Crystal	Symmetry	Theory	Elongation of the equilibrium morphology	Equilibrium morphology flatness	Wulff area fraction of the main facet family [%]	Wulff-shape surface energy Σγ_hkl A<sub>hkl</sub>/ΣA_hkl [J/m²]	E<sub>f</sub> of a 5 nm nanoparticle [eV/atom]	Wadell sphericity of the Wulff polyhedron
C3 In2 Ti5	No. 166	r2SCAN	1	1.01	38	1.957	-0.623	0.91